Q: What does BEEF-vdW give for CHfNNb [P4/mmm, No. 123]?
A: The lowest ω_opt(Γ) (< 0 if imaginary) is 165.2 cm^-1.

Q: What does DFT (r2SCAN) give for CaCd2Te4Zn [R3m, No. 160]?
A: The lowest ω_opt(Γ) (< 0 if imaginary) is 13.36 cm^-1, the mean electronic dielectric constant ε∞ is 6.556 and the directionally averaged long-wavelength refractive index is 2.561.

Q: What does DFT (PBEsol) give for Ag2AsCuSe4 [I-4, No. 82]?
A: The lowest ω_opt(Γ) (< 0 if imaginary) is 12.05 cm^-1.

Task: estimate the DFT (PBEsol) result for In2O2Sr2Te3 [C2/m, No. 12].
Answer: lowest ω_opt(Γ) (< 0 if imaginary) 34.08 cm^-1

Q: What does DFT (LDA) give for β-BrHfN [R-3m, No. 166]?
A: The lowest ω_opt(Γ) (< 0 if imaginary) is 83.63 cm^-1.

Task: estimate the DFT (r2SCAN) result for Mg2Pb2S5Sn [R3m, No. 160].
Answer: lowest ω_opt(Γ) (< 0 if imaginary) 34.12 cm^-1

Q: What does DFT (r2SCAN) give for ordered Cd0.75Mg0.25S0.25Te0.75 [P3m1, No. 156]?
A: The lowest ω_opt(Γ) (< 0 if imaginary) is 23.96 cm^-1, the κl,avg (300 K) is 3.792 W/(m K), the κph(300 K) perpendicular to the c axis is 4.159 W/(m K), the lattice thermal conductivity κL along c at room temperature is 3.057 W/(m K) and the Tr(κL)/3 at room temperature with zero isotopic mass variance is 3.853 W/(m K).

Task: estimate the DFT (PBEsol) result for β-Sn [I41/amd] (-2.4% uniaxial strain along [100]).
Answer: lowest ω_opt(Γ) (< 0 if imaginary) 38.09 cm^-1, electron-phonon coupling parameter 0.803 and conduction-electron mean free path at room temperature 8.882 nm
Experimentally, unstrained Sn (I41/amd) has an electron–phonon coupling constant of 0.71 (point-contact (transport-like) lambda, free-electron model, point-contact spectroscopy).

Task: estimate the DFT (r2SCAN) result for BiO3Sb [Pna21, No. 33] (uniaxial strain ε = -3% along [100]).
Answer: lowest ω_opt(Γ) (< 0 if imaginary) 33.18 cm^-1, mean electronic dielectric constant ε∞ 4.948 and directionally averaged long-wavelength refractive index 2.224

Q: What does DFT (PBEsol) give for Cd3Zn2Te5 [R3m]?
A: The lowest ω_opt(Γ) (< 0 if imaginary) is 22.29 cm^-1.

Q: What does PET-OMat-S (machine-learned potential) give for Ba2NiLi [R3m]?
A: The lowest ω_opt(Γ) (< 0 if imaginary) is 34.30 cm^-1.

Q: What does DFT (r2SCAN) give for Sc2ZnZr3 [P4/mmm, No. 123]?
A: The lowest ω_opt(Γ) (< 0 if imaginary) is 70.34 cm^-1.

Task: estimate the DFT (r2SCAN) result for Br2CaCl4SbTl [C2, No. 5] (under uniaxial strain of +3% in the [001] direction, other dimensions fixed).
Answer: lowest ω_opt(Γ) (< 0 if imaginary) 27.43 cm^-1, mean electronic dielectric constant ε∞ 3.426 and directionally averaged long-wavelength refractive index 1.851

Q: What does optB88-vdW give for AgRhS2 [R-3m, No. 166]?
A: The lowest ω_opt(Γ) (< 0 if imaginary) is 50.54 cm^-1.

Q: What does PET-OMAD-S (machine-learned potential) give for GaAl2As2Sb [Imm2]?
A: The lowest ω_opt(Γ) (< 0 if imaginary) is 69.57 cm^-1, the κl,avg (300 K) is 25.73 W/(m K) and the Tr(κL)/3 at room temperature with zero isotopic mass variance is 26.07 W/(m K).

Q: What does LDA+SOC give for beta-HgS [F-43m] (+3% biaxial strain in the (001) plane)?
A: The lowest ω_opt(Γ) (< 0 if imaginary) is 159.0 cm^-1.

Q: What does hybrid DFT (HSE06) give for Ge2HfRu2 [I4/mmm, No. 139]?
A: The lowest ω_opt(Γ) (< 0 if imaginary) is 77.28 cm^-1.

Task: estimate the DFT (r2SCAN) result for ordered In0.5Al0.5N [R-3m, No. 166] (+2.4% equibiaxial strain in (0001)).
Answer: lowest ω_opt(Γ) (< 0 if imaginary) 178.7 cm^-1

Task: estimate the rVV10 result for Mg3AlGaSe6 [R3m] (+3% uniaxial strain along [1-100]).
Answer: lowest ω_opt(Γ) (< 0 if imaginary) 20.23 cm^-1

Q: What does vdW-DF2 give for PTa [I41md, No. 109] (+0.8% equibiaxial strain in (001))?
A: The lowest ω_opt(Γ) (< 0 if imaginary) is 123.5 cm^-1.

Task: estimate the DFT (r2SCAN) result for CaN2O8Sn [C2/m, No. 12].
Answer: lowest ω_opt(Γ) (< 0 if imaginary) -123.8 cm^-1

Task: estimate the DFT (PBEsol) result for delafossite CuGaO2 [R-3m, No. 166] (+0.5% equibiaxial strain in (10-10)).
Answer: lowest ω_opt(Γ) (< 0 if imaginary) 130.4 cm^-1

Q: What does DFT (r2SCAN) give for ordered Ta0.75Nb0.25Rh [I4/mmm, No. 139]?
A: The lowest ω_opt(Γ) (< 0 if imaginary) is 73.40 cm^-1.

Q: What does r2SCAN+D3(BJ) give for HfS3 [P21/m, No. 11] (uniaxial strain ε = +1% along [100])?
A: The lowest ω_opt(Γ) (< 0 if imaginary) is 70.93 cm^-1.

Q: What does SevenNet-l3i5 (machine-learned potential) give for GeW [P213, No. 198] (uniaxial strain ε = -1.5% along [111])?
A: The lowest ω_opt(Γ) (< 0 if imaginary) is 51.46 cm^-1.

Q: What does rVV10 give for HfSe3 [P21/m, No. 11]?
A: The lowest ω_opt(Γ) (< 0 if imaginary) is 43.03 cm^-1.

Task: estimate the DFT (r2SCAN) result for F6Mn2Sr [P-31m, No. 162].
Answer: lowest ω_opt(Γ) (< 0 if imaginary) 79.03 cm^-1

Task: estimate the hybrid DFT (HSE06) result for FeGaRhZr [F-43m, No. 216] (-0.75% equibiaxial strain in (001)).
Answer: lowest ω_opt(Γ) (< 0 if imaginary) 193.1 cm^-1

Q: What does CHGNet 0.3.0 (machine-learned potential) give for Ni2Ga2Sn [P-3m1] (-3% biaxial strain in the (0001) plane)?
A: The lowest ω_opt(Γ) (< 0 if imaginary) is 61.00 cm^-1.

Q: What does DFT (r2SCAN) give for ordered Cs1.5Na0.5Mo0.5W0.5O4 [P3m1, No. 156]?
A: The lowest ω_opt(Γ) (< 0 if imaginary) is 34.05 cm^-1.

Q: What does r2SCAN+D3(BJ) give for AuS2Sb [Pnma, No. 62]?
A: The lowest ω_opt(Γ) (< 0 if imaginary) is -51.18 cm^-1.

Q: What does hybrid DFT (HSE06) give for FI3Na2V [Immm, No. 71]?
A: The lowest ω_opt(Γ) (< 0 if imaginary) is -43.13 cm^-1.